Q: What does DFT (PBEsol) give for ScTi5N4 [#2]?
A: The bulk elastic modulus is 197 GPa.

Task: estimate the DFT (r2SCAN) result for Ac11Cr4ThN20 [#75].
Answer: γ (most stable face and termination) 1.05 J/m2

Task: estimate the r2SCAN+rVV10 result for Sr5Al2Sb6 [Pbam].
Answer: formation energy -0.99 eV atom⁻¹

Task: estimate the r2SCAN with independent particles and HSE06's gap, at 589 nm result for takedaite (tricalcium diborate) (gap: HSE06, wavelength: 589, thickness: 500).
Answer: refractive index at 589 nm (for photon energies below the direct gap) 1.73 and double refraction at 589 nm (if that is longer than the direct-gap wavelength) 0.095